First-principles data

[r²SCAN+rVV10] free-standing monolayer 1H-MoS2 with one Re_Mo substitutional defect and one adsorbed Ca atom, at the highest point of the minimum-energy path through the sheet: shortest Ca-Mo distance = 2.85 Å, deformation energy of the sheet = 7.64 eV